DFT results

Compound  Case  Method  Remark  Tensile surface stress along the 5.23 Å in-plane lattice vector (compression negative) [N/m]  Surface stress σs perpendicular to the 5.23 Å cell vector (negative if compressive) [N/m]  Magnitude of the surface shear stress along the 5.23 Å cell edge [N/m]
a free-standing (100) film of 6 cation layers cut from monoclinic (P21/c) ZrO2  with 1 × (O added as a peroxide) on each face per 28 Å² cell  r2SCAN+rVV10  not checked against measurements  0.63  -1.17  0.08